DFT results

## Si–C cleavage reaction of Si(OH)3-CH2SiH3 (a cluster modeling SiC or SiCO) with HF in water, 3 added explicit waters, c(etchant) = 1 mol/L, associative path instead of the lowest path located
r2SCAN-D4/SMD//B3LYP-D4 results
remark: this method missed its lab check
Gibbs free energy barrier at 25 °C (largest rise from the reactants or any preceding minimum): 145.4 kJ mol⁻¹

## the second transition state in the aqueous cleavage of the Si-O bond of Si(OSiH3)(OH)2-OSiH3 (a cluster model of SiO2) by H3PO4, 4 further explicit waters, etchant at 1 mol/L, associative path; at this point: H transfer
B3LYP-D4/C-PCM results
Si–O(leaving group) distance: 1.832 Å
magnitude of the imaginary vibrational frequency: 570 cm⁻¹